## bare Ir(111) substrate, ordered monolayer of the phosphonic acid C12H11O3P (R-PO(OH)2 → RPO3H* + ½ H2, R = biphenyl-4-yl), areal density 4.49 nm⁻², 2-molecule supercell
r2SCAN+rVV10 on rev-vdW-DF2 geometries results
remark: this kind of calculation missed its lab check; such changes were mostly too negative
work function shift ΔΦ on coating: -2.79 eV

## added Li atom in a-Ta50C25N25, relaxed from the largest voids, site-averaged
r²SCAN results
remark: not checked against measurements; a learned potential made the glass; the glass settled further at some sites
dissolution energy relative to bulk Li: -0.53 eV